formula, system, method, remark, diagonal component of the surface stress tensor along the 5.04 Å cell edge (tension positive) [N/m], "transverse surface stress (90° to the 5.04 Å cell axis, tensile > 0) [N/m]", abs. shear surface stress (along the 5.04 Å cell axis) [N/m]
free-standing (010) slab of antipolar orthorhombic (Pbca) HfO2 with 8 cation layers, "orientation given in the axes of a 10.0 × 5.2 × 5.0 Å cell, both faces clean", r2SCAN+rVV10, not checked against measurements, -2.25, -4.48, 0.00
a free-standing (100) film of 6 cation layers cut from polar orthorhombic (Pca21) Hf0.5Zr0.5O2, "polar axis c, Hf and Zr in alternate planes, with 1 × (3 O replaced by 2 N) on each face per 26 Å² cell", r2SCAN+rVV10, not checked against measurements, -3.43, -2.55, 4.25